Calculated properties

hydroxylated monoclinic HfO2(-111) surface (2.3 terminal OH/nm², 2.3 bridging OH/nm²), surface O atom (bonded to 2 Hf; 0.7 Å below the adsorbate-free surface's top heavy atom) beside the adsorbed product of the step O-H* + (O)2Hf(C5H5)(NMe2)* → (O)3Hf(C5H5)* + HNMe2 (earlier: HfCp(NMe2)3 binds at O-H and loses NMe2 as HNMe2, then the grafted group loses NMe2 as HNMe2 to another O-H), coverage 0.76 per nm²
functional: r2SCAN+rVV10
remark: the product may have lower forms
shortest O–Hf bond length: 1.96 Å
longest O–Hf bond length: 1.97 Å